| Crystal | Space group | Functional | States at the Fermi level per eV per atom of its element (Fe 3d) | States at the Fermi level per eV per atom of its element (Co 3d) |
|---|---|---|---|---|
| Co5Fe2 | P-1 | r2SCAN | 0.46 | 0.76 |